DFT results

Cu3Au2 (P4/m), (121) surface
functional: the study of adsorption in HSE06+D4 (starting from r2SCAN's structures)
hydrogen adsorption energy E_ads at the HSE06-D4 level: -0.26 eV
sulfur adsorption energy E_ads at the HSE06-D4 level: -1.31 eV
E_ads(H) − E_ads(S) (HSE06+D4): 1.06 eV

Bi2Au3Rb3 (R-3m, rhombohedral)
functional: r2SCAN+rVV10
remark: with most of the surface rearranged
elongation ratio of the Wulff shape: 1
equilibrium morphology flatness: 1.79
surface area fraction of the dominant form on the equilibrium crystal shape: 32 %
mean specific surface energy of the Wulff polyhedron: 0.42 J/m2
formation energy of a 5-nanometer particle: -0.293 eV atom⁻¹
sphericity of the Wulff shape: 0.90

PbCu32Hg15O64 (I-4)
functional: r2SCAN+U
E_f: -0.56 eV atom⁻¹

Sc5TaN6 (C2/m)
functional: DFT (PBEsol)
shear modulus of elasticity: 182 GPa
Young's modulus: 435 GPa

Zn2CdMgTe4 (I-42m, tetragonal)
functional: r2SCAN meta-GGA
lowest antisite pair formation energy: -0.06 eV

AlZnTa (Amm2, orthorhombic)
functional: r2SCAN meta-GGA
magnetic moment: 0.00 μ_B/atom

Nb8Ga (Fmmm)
functional: r2SCAN meta-GGA
incompressibility: 173 GPa

Tl3Al13S21 (Cm)
functional: HSE06 hybrid DFT
magnetic moment: 0.00 μ_B/atom

GaSc16Bi15O48 (R3, rhombohedral)
functional: r2SCANh
calculated electronic band gap: 4.23 eV

Hg3TeS2 (Cc)
functional: r2SCAN+rVV10
magnetic moment: 0.00 μ_B/atom

In2NiCa (Cmcm, orthorhombic)
functional: r2SCAN+rVV10
E_f: -0.45 eV atom⁻¹

InScS3 (Cmc21, orthorhombic)
functional: r2SCAN meta-GGA
r2SCAN electronic dielectric constant: 6.19

Hg3In2Se6 (R3)
functional: HSEsol
calculated electronic band gap: 0.89 eV

Mo3Nb4Ti (R-3m, rhombohedral)
functional: r2SCAN meta-GGA
incompressibility: 198 GPa

SnAgSc(10-11) slab (P-62m, hexagonal)
functional: r2SCAN meta-GGA
specific surface energy: 1.16 J/m2

Mo2ScO6 (P21/c, monoclinic)
functional: HSE06, of the electrons alone, at long wavelengths
Δn: 0.362
n: 2.773